First-principles data

At the GGA-PBE level, neutral antisite C on the Al sublattice (C<sub>Al</sub>) in hafnium aluminum carbide Hf<sub>5</sub>Al<sub>2</sub>C<sub>3</sub> (space group R-3m) (supercell of 30 atoms) shows a mean radial shift ⟨Δr⟩ of the defect's first neighbours (negative if inward) of -0.019 Å and a maximum displacement of a host atom from its unrelaxed position of 0.129 Å.

At the GGA-PBE level, Zn on the Ge site (Zn<sub>Ge</sub>) in ordered Sn<sub>0.5</sub>Ge<sub>0.5</sub> (space group Fmmm) (biaxial ε<sub>∥</sub> = +3% on (001), 10% Zn) shows an a-axis lattice constant of 5.647 Å, a unit-cell parameter b of 6.284 Å, a c of 10.96 Å and a change in cell volume per atom of -1.360 %.